| formula | space group | system | method | result |
|---|---|---|---|---|
| Cd4Se3Te | Pc | Sb substituting for Se (site 1 of 3), 1 in 12 | TASK | largest atomic spin magnetic moment 0.225 Bohr magnetons |
| Sr6IrRh | Amm2 | neutral missing Sr atom (site 2 of 4), periodic cell with 24 atoms | r²SCAN | electronic density of states near the Fermi level (within about 0.4 eV) 0.577 states/eV per atom |